According to strained cells' levels (r2SCAN, without spin-orbit coupling), tetragonal barium dioxide has an electron DP constant of 1.5 eV.

According to strained cells' levels (r2SCAN, without spin-orbit coupling), Y6TeO12 (space group R-3, rhombohedral) has an electron DP constant of 3.0 eV.